Simulation summary

- Sr2LiRbCl6 in P4/mmm, under 3 GPa pressure: BLYP (remark: doubtful) hole mass (harmonic mean over directions) 2.485 m_e
- Y3In2Al2GaN8 in Cm, -2.4% uniaxial strain along [100]: GGA-PBEsol hole mass (harmonic mean over directions) 0.741 m_e, energy relative to the unstrained cell 6.074 meV/atom, uniaxial stress, positive in tension -6.834 GPa
- ordered Mo0.5W0.5S2 in C2/m, under biaxial strain of +1% in the (100) plane, other dimensions fixed: PBE+D3(BJ) hole mass (harmonic mean over directions) 0.654 m_e, energy relative to the unstrained cell 2.905 meV/atom, mean in-plane stress, positive in tension 2.841 GPa
- YGe2InTe5 in P3m1: LAK (remark: doubtful: the gap is so narrow that the bands may be inverted) hole mass (harmonic mean over directions) 1.179 m_e
- SnZrS4 in P-3m1: LDA hole mass (harmonic mean over directions) 0.718 m_e
- ScSb3Se3Te3 in Cm: GGA-PBE (remark: doubtful) hole mass (harmonic mean over directions) 0.710 m_e
- Nb2YLaO8 in C2, shear strain of +4.5% between the [100] and [010] directions: GGA-PBE (remark: doubtful) hole mass (harmonic mean over directions) 1.789 m_e
- PbTiSr2O6 in I4/m: vdW-DF2 (remark: doubtful) hole mass (harmonic mean over directions) 2.525 m_e
- Ga2InN3 in I-4m2, +2% axial strain along [001] at fixed cross-section: GGA-PBE hole mass (harmonic mean over directions) 0.136 m_e, energy relative to the unstrained cell 3.271 meV/atom, uniaxial stress, positive in tension 4.386 GPa
- ScGaCu2Se4 in I-4: GGA-PBE hole mass (harmonic mean over directions) 0.764 m_e
- HfZn2SiO6 in R3, under 4 GPa pressure: r²SCAN (remark: doubtful) hole mass (harmonic mean over directions) 2.938 m_e
- GeP, sheet, -2.4% biaxial strain in its plane: GLLB-SC (remark: doubtful) hole mass (harmonic mean over directions) 0.328 m_e